cubic La (100) on Sr₃Ti₂O₇ (001) by r2SCAN+rVV10 (remark: this method failed a lab check: work of separation) => separation work 1.65 J/m2
Mo-terminated Mo₂B (001) covered by Pd (111) by r2SCAN+rVV10 => ideal work of separation (W_sep) 5.27 J/m2, interfacial work of adhesion (bounded above by 2γ of the metal) 3.78 J/m2, contact angle 0 degrees, film–substrate separation 2.18 Å